Calculated properties

At the DFT-PBEsol level, MgAg2SiTe4 in Fmm2, #42 shows an energy relative to the I-4 order of 5.832 meV/atom.

At the DFT-PBE level, CdSc2S4 in Aem2 (remark: doubtful: it includes the strain energy of another functional's geometry) shows an energy relative to the I-4 order of 11.53 meV/atom.